Simulation summary

When BiCdS2Br (C2/m) (at 300 K) is calculated with r²SCAN, the phononic part of the thermal conductivity is 0.97 W/m·K, the κ_lat without phonon-isotope scattering is 0.97 W/m·K, the phonon thermal conductivity for a grain size of 100 nm is 0.82 W/m·K, the thermal diffusivity of the lattice is 0.62 mm²/s, the C_V/V is 1.55 MJ/(m³ K) and the specific-heat-weighted anharmonic phonon linewidth in percent of frequency is 5.8. When Sm₃NaGeS₇ (No. 173) is calculated with r²SCAN, the volume is 21.6 Å³/atom. We ran r²SCAN on AgPN₂ (No. 122) (remark: signs depend on the cell's orientation) and found that its r41^ion is -0.47 pm/V and its r63^ion is -0.50 pm/V. When tetragonal AgCsCl₂ is calculated with r²SCAN+rVV10, the average Cs vibrational frequency ω_av is 53 cm⁻¹, the average Ag vibrational frequency ω_av is 74 cm⁻¹ and the average Cl vibrational frequency ω_av is 134 cm⁻¹. We ran r²SCAN+U on RuGaFeO₆ (No. 163) and found that its average Fe vibrational frequency ω_av is 195 cm⁻¹, its average Ga vibrational frequency ω_av is 212 cm⁻¹, its average Ru vibrational frequency ω_av is 261 cm⁻¹ and its average O vibrational frequency ω_av is 443 cm⁻¹. When conduction electrons in La₃SbO₇ (No. 63) is calculated with r²SCAN + spin-orbit coupling, the (S²σ/τ)_max at T = 300 K is 3.2 ×10¹⁰ W/(m K² s), the (S²σ/τ)_max at T = 600 K is 8.7 ×10¹⁰ W/(m K² s) and the (S²σ/τ)_max at T = 900 K is 15 ×10¹⁰ W/(m K² s). When In₂PdCa (No. 63) is calculated with r²SCAN, the T_c assuming an effective Coulomb repulsion μ* of 0.10 is 0.11 K and the T_c assuming an effective Coulomb repulsion μ* of 0.16 is 0.00 K. When Zr₇Ba₂O₁₆ (No. 148) is calculated with r²SCAN, the average Ba vibrational frequency ω_av is 125 cm⁻¹, the average Zr vibrational frequency ω_av is 221 cm⁻¹ and the average O vibrational frequency ω_av is 422 cm⁻¹. When AgBiOF2 (Cmcm) (at 300 K) is calculated with r²SCAN, the ω at 50% κ_ph accumulation (100 nm grains) is 54 cm⁻¹ and the ω at 90% κ_ph accumulation (100 nm grains) is 242 cm⁻¹. We ran r²SCAN on Zn₄Ho₈Ba₅O₂₁ (No. 87) and found that its one-dimensional rms displacement of Ba atoms at 0 K is 0.036 Å, its one-dimensional rms displacement of Ho atoms at 0 K is 0.029 Å, its one-dimensional rms displacement of Zn atoms at 0 K is 0.039 Å and its one-dimensional rms displacement of O atoms at 0 K is 0.057 Å. When Nb₂ZrC₂ (No. 71) is calculated with r²SCAN, the electron–phonon coupling constant λ is 0.29, the relative contribution of the three lowest phonon branches to λ is 28 %, the SC transition temperature (Tc) is 0.00 K, the superconducting critical temperature T_c (anisotropic calculation) is 0.00 K, the phonon-enhanced Sommerfeld coefficient is 4.4 mJ/(K² mol of formula units) and the total DOS at the Fermi level (both spins) is 0.29 per eV per atom. When InBi₂S₄Cl (No. 12) (at a temperature of 300 K) is calculated with r²SCAN+rVV10, the phononic part of the thermal conductivity is 1.3 W/m·K, the κ_lat without phonon-isotope scattering is 1.3 W/m·K, the phonon thermal conductivity for a grain size of 100 nm is 1.1 W/m·K, the thermal diffusivity of the lattice is 0.77 mm²/s, the C_V/V is 1.67 MJ/(m³ K) and the specific-heat-weighted anharmonic phonon linewidth in percent of frequency is 4.2.